amorphous gallium zinc oxide with an atomic Ga:Zn ratio of 5:1, Ga atom (neighbours O at 1.76, 1.84 and 1.86 Å; H at 1.62 Å; nearest metal Ga at 2.95 Å; 1.62 Å from the defect) at an O vacancy holding one H (charge +1; as H on metal; the missing O was bonded to 3 Ga; nearest metals Ga at 1.7 Å, Ga at 1.8 Å, Ga at 2.2 Å, Ga at 3.5 Å and Ga at 3.5 Å)
functional: LAK ΔSCF on r2SCAN geometries
remark: not checked against measurements; a learned potential made the glass; without the cell's charged background, about 0.2 eV higher per unit of positive charge
E<sub>B</sub>(Ga 2p) − ⟨E<sub>B</sub>(Ga 2p, defect-free film)⟩: 0.17 eV

non-crystalline InGaZnO<sub>4</sub>, Ga atom (with a share of the trapped electrons; neighbours O at 1.85, 1.90 and 1.95 Å; nearest metal In at 2.68 Å; 1.79 Å from the defect) at an O vacancy (charge 0; the missing O was bonded to 1 In, 1 Ga and 2 Zn; nearest metals Ga at 1.8 Å, In at 2.3 Å, Zn at 2.5 Å, Zn at 2.5 Å and Zn at 3.2 Å)
functional: LAK ΔSCF on r2SCAN geometries
remark: not checked against measurements; a learned potential made the glass
E<sub>B</sub>(Ga 2p) − ⟨E<sub>B</sub>(Ga 2p, defect-free film)⟩: 0.04 eV

amorphous In-Ga-Zn oxide (In:Ga:Zn = 4:2:3), Ga atom (neighbours O at 1.84, 1.87, 1.93 and 2.15 Å; H at 1.73 Å; nearest metal Ga at 3.10 Å; 1.73 Å from the defect) at an O vacancy holding one H (charge +1; as H on metal; the missing O was bonded to 2 In and 1 Ga; nearest metals Ga at 1.7 Å, In at 2.2 Å, In at 2.3 Å, Zn at 2.7 Å and Zn at 3.5 Å)
functional: LAK ΔSCF on r2SCAN geometries
remark: not checked against measurements; a learned potential made the glass; without the cell's charged background, about 0.2 eV higher per unit of positive charge
E<sub>B</sub>(Ga 2p) − ⟨E<sub>B</sub>(Ga 2p, defect-free film)⟩: 0.23 eV

amorphous In-Ga-Zn oxide (In:Ga:Zn = 1:3:2), Ga atom (with a share of the trapped electrons; neighbours O at 1.84, 1.96 and 2.03 Å; nearest metal Zn at 2.53 Å; 1.61 Å from the defect) at an O vacancy (charge 0; the missing O was bonded to 1 In, 1 Ga and 1 Zn; nearest metals Zn at 1.5 Å, Ga at 1.6 Å, In at 2.5 Å, Ga at 3.1 Å and Ga at 3.1 Å)
functional: LAK ΔSCF on r2SCAN geometries
remark: not checked against measurements; a learned potential made the glass
E<sub>B</sub>(Ga 2p) − ⟨E<sub>B</sub>(Ga 2p, defect-free film)⟩: -0.44 eV

non-crystalline Ga<sub>2</sub>O<sub>3</sub>, Ga atom (with a share of the trapped electrons; neighbours O at 1.90, 1.96 and 1.99 Å; nearest metal Ga at 2.49 Å; 1.62 Å from the defect) at an O vacancy (charge 0; the missing O was bonded to 3 Ga; nearest metals Ga at 1.6 Å, Ga at 1.6 Å, Ga at 3.0 Å, Ga at 3.1 Å and Ga at 3.8 Å)
functional: r2SCAN ΔSCF
remark: not checked against measurements; a learned potential made the glass
E<sub>B</sub>(Ga 2p) − ⟨E<sub>B</sub>(Ga 2p, defect-free film)⟩: -0.08 eV

amorphous In-Ga-Zn oxide (In:Ga:Zn = 1:2:1), Ga atom (neighbours O at 1.88, 1.93, 1.96 and 2.02 Å; H at 1.60 Å; nearest metal Ga at 2.80 Å; 1.6 Å from the defect) at an O vacancy holding one H (charge -1; as H on metal; the missing O was bonded to 1 In and 2 Ga; nearest metals In at 1.6 Å, Ga at 1.7 Å, Ga at 2.0 Å, Zn at 3.4 Å and In at 3.8 Å)
functional: LAK ΔSCF on r2SCAN geometries
remark: not checked against measurements; a learned potential made the glass; metals trap two of the electrons, and in HSE06 such forms are almost never as stable as charge +1; without the cell's charged background, about 0.2 eV higher per unit of positive charge
E<sub>B</sub>(Ga 2p) − ⟨E<sub>B</sub>(Ga 2p, defect-free film)⟩: -0.44 eV

non-crystalline In–Ga–Zn oxide with [In]:[Ga]:[Zn] = 2:3:1, Ga atom (with a share of the trapped electrons; neighbours O at 1.86, 1.91 and 1.92 Å; nearest metal Ga at 2.40 Å; 3.16 Å from the defect) at interstitial H (charge -1; as a hydroxyl; nearest metals Zn at 2.5 Å, Ga at 2.5 Å, Ga at 2.6 Å, Ga at 2.8 Å and Ga at 3.2 Å)
functional: HSE06 ΔSCF on r2SCAN geometries
remark: not checked against measurements; a learned potential made the glass; metals trap two of the electrons, and in HSE06 such forms are almost never as stable as charge +1; without the cell's charged background, about 0.2 eV higher per unit of positive charge
E<sub>B</sub>(Ga 2p) − ⟨E<sub>B</sub>(Ga 2p, defect-free film)⟩: -0.88 eV

amorphous indium gallium oxide with an atomic In:Ga ratio of 1:2, random atom, without defects
functional: HSE06 ΔSCF on r2SCAN geometries
remark: not checked against measurements; a learned potential made the glass
average Ga 2p chemical shift from the mean gallium binding energy in the defect-free film (4 sites): 0.04 eV
lowest of 4 site-resolved gallium 2p binding-energy shifts, with the gallium mean in the defect-free film taken as zero: -0.13 eV
E<sub>b</sub>(Ga 2p, highest of 4 sites) − E<sub>b</sub>(Ga 2p, defect-free film mean): 0.15 eV
1σ spread of the Ga 2p core-level binding-energy shift over 4 sites: 0.12 eV
average In 3d chemical shift from the mean indium binding energy in the defect-free film (4 sites): 0.18 eV
lowest of 4 site-resolved indium 3d binding-energy shifts, with the indium mean in the defect-free film taken as zero: -0.13 eV

amorphous In-Ga oxide (In:Ga = 1:1), Ga atom (neighbours O at 1.81, 1.85 and 1.86 Å; H at 1.58 Å; nearest metal Ga at 2.98 Å; 1.58 Å from the defect) at an O vacancy holding one H (charge -1; as H on metal; the missing O was bonded to 2 In and 1 Ga; nearest metals Ga at 1.7 Å, In at 2.3 Å, In at 2.4 Å, Ga at 3.1 Å and In at 3.2 Å)
functional: LAK ΔSCF on r2SCAN geometries
remark: not checked against measurements; a learned potential made the glass; metals trap two of the electrons, and in HSE06 such forms are almost never as stable as charge +1; without the cell's charged background, about 0.2 eV higher per unit of positive charge
E<sub>B</sub>(Ga 2p) − ⟨E<sub>B</sub>(Ga 2p, defect-free film)⟩: 0.02 eV

amorphous In-Ga-Zn oxide (In:Ga:Zn = 5:1:6), Ga atom (neighbours O at 1.85, 1.86 and 1.87 Å; H at 1.63 Å; nearest metal In at 3.02 Å; 1.63 Å from the defect) at an O vacancy holding one H (charge +1; as H on metal; the missing O was bonded to 1 In, 1 Ga and 1 Zn; nearest metals Zn at 1.8 Å, Ga at 2.0 Å, In at 2.7 Å, Zn at 3.3 Å and Zn at 3.4 Å)
functional: LAK ΔSCF on r2SCAN geometries
remark: not checked against measurements; a learned potential made the glass; without the cell's charged background, about 0.2 eV higher per unit of positive charge
E<sub>B</sub>(Ga 2p) − ⟨E<sub>B</sub>(Ga 2p, defect-free film)⟩: 0.13 eV

ZB gallium(III) arsenide, nitrogen replacing arsenic adjacent to silicon replacing arsenic (N<sub>As</sub>–Si<sub>As</sub>), charge -1, atom: Ga with 1 N at 2.10 Å, 1 Si at 2.42 Å and 2 As at 2.54 Å, 2.1 Å from the defect
functional: HSE06 ΔSCF on r2SCAN geometries
remark: such values missed their lab check, which had only other elements; one k-point can split like atoms by about 0.3 eV
Ga 2p binding energy shift with respect to the pristine bulk: -0.28 eV

non-crystalline In–Ga–Zn oxide with [In]:[Ga]:[Zn] = 2:1:2, Ga atom (with a share of the trapped electrons; neighbours O at 1.90, 1.93, 1.93 and 2.11 Å; nearest metal Zn at 2.52 Å; 1.67 Å from the defect) at an O vacancy (charge 0; the missing O was bonded to 1 In, 1 Ga and 2 Zn; nearest metals Zn at 1.5 Å, Ga at 1.7 Å, In at 1.9 Å, Zn at 2.6 Å and Zn at 3.6 Å)
functional: HSE06 ΔSCF on r2SCAN geometries
remark: not checked against measurements; a learned potential made the glass
E<sub>B</sub>(Ga 2p) − ⟨E<sub>B</sub>(Ga 2p, defect-free film)⟩: -0.20 eV

amorphous indium gallium oxide with an atomic In:Ga ratio of 2:1, Ga atom (neighbours O at 1.83, 1.93, 2.03 and 2.11 Å; H at 1.62 Å; nearest metal In at 3.10 Å; 1.62 Å from the defect) at an O vacancy holding two H (charge 0; as two H on metals; the missing O was bonded to 3 In and 1 Ga; nearest metals Ga at 1.9 Å, In at 2.2 Å, In at 2.3 Å, In at 2.5 Å and In at 3.4 Å)
functional: LAK ΔSCF on r2SCAN geometries
remark: not checked against measurements; a learned potential made the glass
E<sub>B</sub>(Ga 2p) − ⟨E<sub>B</sub>(Ga 2p, defect-free film)⟩: -0.17 eV

non-crystalline In–Ga–Zn oxide with [In]:[Ga]:[Zn] = 1:1:2, Ga atom (with a share of the trapped electrons; neighbours O at 1.88, 1.90 and 1.91 Å; nearest metal Zn at 2.68 Å; 1.43 Å from the defect) at an O vacancy (charge 0; the missing O was bonded to 1 Ga and 3 Zn; nearest metals Ga at 1.4 Å, Zn at 1.7 Å, Zn at 2.0 Å, Zn at 2.2 Å and In at 2.9 Å)
functional: LAK ΔSCF on r2SCAN geometries
remark: not checked against measurements; a learned potential made the glass
E<sub>B</sub>(Ga 2p) − ⟨E<sub>B</sub>(Ga 2p, defect-free film)⟩: -0.55 eV

amorphous indium gallium oxide with an atomic In:Ga ratio of 1:5, metal atom (of those within 4 Å) whose 1s level changes most at an O vacancy (charge +2)
functional: LAK ΔSCF on r2SCAN geometries
remark: not checked against measurements; a learned potential made the glass; without the cell's charged background, about 0.2 eV higher per unit of positive charge; some sites include a lasting rearrangement of the glass
average Ga 2p binding energy shift for 6 sites occupied by Ga, with respect to the Ga average in the defect-free film: 0.58 eV
minimum Ga 2p core-level shift (CLS) across 6 Ga sites, referenced to the mean Ga binding energy in the defect-free film: 0.04 eV
Ga 2p BE shift vs. the defect-free film's Ga mean (highest of 6 sites occupied by Ga): 0.85 eV

non-crystalline In–Ga–Zn oxide with [In]:[Ga]:[Zn] = 1:3:6, metal with a share of the trapped electrons at an O vacancy holding one H (charge -1; with two electrons trapped on metals)
functional: LAK ΔSCF on r2SCAN geometries
remark: not checked against measurements; a learned potential made the glass; without the cell's charged background, about 0.2 eV higher per unit of positive charge; some sites may ionize in a larger cell; some sites aren't minima in HSE06; some sites include a lasting rearrangement of the glass; most sites are probably less stable than at charge +1
average Ga 2p binding energy shift for 7 sites occupied by Ga, with respect to the Ga average in the defect-free film: -0.51 eV
minimum Ga 2p core-level shift (CLS) across 7 Ga sites, referenced to the mean Ga binding energy in the defect-free film: -0.80 eV
Ga 2p BE shift vs. the defect-free film's Ga mean (highest of 7 sites occupied by Ga): -0.22 eV